Computed values

Task: estimate the r²SCAN+rVV10 result for a surface W atom (bonded to 10 W, and to C and O of the adsorbate; 0.2 Å above the adsorbate-free surface's top heavy atom; one of 2 alike) beside reacted acetic acid (split into C2H4O (on W) and O (on W)) on bare W(110) (coverage 0.88 per nm²) (remark: other products may be lower).
Answer: shortest bond length W-W 2.71 Å, longest bond length W-W 3.23 Å, bond length W-C (to the adsorbate) 2.10 Å and bond length W-O (to the adsorbate) 2.12 Å